Ca4Ni4Ge3 (Cmcm), r2SCAN structure, axes a < b < c; HSE06; mean Fermi velocity: 6.37 ×10⁵ m/s
silicon carbide (P63mc, #186), Sc_Si at the (4,4) quadruple Shockley stacking fault (4SSF) on (0001), 4H stacking, Zhdanov indices ordered towards the Si face, total charge -1 e; r2SCAN (VASP) (remark: not checked against measurements; uncertain by about 0.01 eV from the potential step across the fault); segregation energy (on the site nearest the fault plane, negative if bound, from the bulk's cubic site, from the side of the polar fault on which the guest's energy is lower): 0.383 eV; segregation energy (on the lowest site near the fault, negative if bound, from the bulk's cubic site, from the side of the polar fault on which the guest's energy is lower): 0.148 eV
N in place of one Si atom in the top plane of the Si/Ti-terminated C54-TiSi2(131) surface, cell edges a₀ < b₀ < c₀, N sits off the site in the optimized structure; RPBE on rescaled rev-vdW-DF2 geometries (remark: the same calculation in rev-vdW-DF2 missed its lab check on pure metals; metastable, as a structure with a displaced host atom lies lower); substitution energy (N taken from gaseous NH3 minus 3/2 H2, Si returned to solid Si): 1.00 eV; segregation energy (from the like site 4.6 Å deep, negative if this site is favored): -1.98 eV
zinc-blende ZnS (F-43m), Ge on Zn's site, in its lowest form at each charge; DD-r2SCAN (remark: not checked against measurements); isotropic principal value of the elastic dipole (positive if it expands the crystal) (charge 0): 7.1 eV
amorphous silicon oxycarbide with 9% C and no H (modelled as Si42C10O64), reaction Si-O + H2 → Si-H + H-O of one molecule with one Si-O bond, at one 1.61 Å bond picked as typical, with the attacked Si bonded to 4 O, and the leaving O to 2 Si at an angle of 129° to the bond, before the molecule comes; r2SCAN+rVV10 (remark: the glass is a bond-switching model); Bader charge of the attacked Si: 3.27 e; Bader charge of the leaving O: -1.63 e
amorphous In-Ga-Zn oxide (In:Ga:Zn = 3:1:2), O atom (neighbours Zn at 1.94 Å (which has 3 O), Zn at 1.97 Å (4 O), Zn at 1.99 Å (4 O), Zn at 2.00 Å (4 O); 3.18 Å from the defect) at an O vacancy (charge 0; the missing O was bonded to 1 In, 1 Ga and 2 Zn; nearest metals Ga at 1.8 Å, Zn at 1.9 Å, Zn at 2.4 Å, In at 2.5 Å and In at 3.4 Å), 1 eV broadening, energy scale calibrated to ZnO's measured peak; r2SCAN with half a core hole (remark: such values missed their lab check; a learned potential made the glass); onset of the O K-edge absorption (where the cross-section reaches 0.25 Mb): 531.64 eV; centroid of the O K-edge absorption (over 528 to 548 eV): 538.71 eV; peak energy of the O K-edge absorption (1st of 2 peaks): 536.8 eV; peak energy of the O K-edge absorption (2nd of 2 peaks): 541.2 eV
α-cristobalite SiO2(101) slab with single (Q3) silanols at a coverage of 4.9 nm⁻², O atom (in H3O3Si; bonded to 2 O) of the adsorbed product of the step O-SiH3* + O3 → O-SiH2(OOOH)* (earlier: SiH3(NiPr2) binds at O-H and loses NiPr2 as HNiPr2), adsorbate coverage of 0.61 per nm²; r2SCAN on r2SCAN+rVV10 geometries (remark: the product may have lower forms); Bader charge of O (ground state): -0.04 e
Ru (P63/mmc), Cu on Ru's site at the basal ⟨a⟩ edge dislocation, Burgers vector 1/3⟨11-20⟩, line along ⟨1-100⟩, glide plane (0001), one defect per 9.3 Å of line; PBEsol; distance from Cu to its nearest atom (at the core): 2.48 Å; Löwdin charge of Cu (at the core): 0.58 e; distance of its best site from the core's centre: 2.3 Å; excess Voronoi volume of its best site in the clean core: -2.1 %